Compound; Functional; Remark; Result
In₀.₄₃₇₅Al₀.₅₆₂₅As₀.₀₆₂₅P₀.₉₃₇₅–GaAs heterointerface (substrate: GaAs(001)); HSE06 + spin-orbit coupling; -; conduction band offset of GaAs with respect to In₀.₄₃₇₅Al₀.₅₆₂₅As₀.₀₆₂₅P₀.₉₃₇₅ -0.178 eV
AlSb0.1875As0.8125–Al0.25Ga0.75As0.8125Sb0.1875 heterointerface (substrate: AlSb0.1875As0.8125(001)); HSE06 + spin-orbit coupling; -; conduction band offset of Al0.25Ga0.75As0.8125Sb0.1875 with respect to AlSb0.1875As0.8125 -0.063 eV
Al₀.₅₆₂₅In₀.₄₃₇₅P–Ga₀.₁₈₇₅Al₀.₈₁₂₅As heterointerface (substrate: GaAs(001)); HSE06 + spin-orbit coupling; -; conduction band offset of Ga0.1875Al0.8125As with respect to Al0.5625In0.4375P 0.070 eV
Ge₀.₉₃₇₅Si₀.₀₆₂₅–Ga₀.₆₂₅In₀.₃₇₅P heterointerface (substrate: AlAs₀.₅P₀.₅(110)); HSE06 + spin-orbit coupling; this method failed a lab check: barrier for electrons; conduction band offset of Ga0.625In0.375P with respect to Ge0.9375Si0.0625 0.423 eV